Simulation summary

Ca2MgP2 in Cmc21, at 300 K
functional: DFT (r2SCAN)
cubic forces at classical thermal displacements percent of harmonic: 16
four phonon percent of heat carrying phonons scattering: 4
tunnelling percent of conductivity: 5

hexagonal yttrium zinc nitride YZn3N3 in #194, 600 K
functional: DFT (r2SCAN)
cubic forces at classical thermal displacements percent of harmonic: 24
four phonon percent of heat carrying phonons scattering: 16
tunnelling percent of conductivity: 14

trigonal SrSnTeO6 in #149, 600 K
functional: DFT (r2SCAN)
cubic forces at classical thermal displacements percent of harmonic: 19
four phonon percent of heat carrying phonons scattering: 9
tunnelling percent of conductivity: 6

trigonal yttrium copper sulfide YCuS2 in #156, 300 K
functional: DFT (r2SCAN)
cubic forces at classical thermal displacements percent of harmonic: 21
four phonon percent of heat carrying phonons scattering: 19
tunnelling percent of conductivity: 4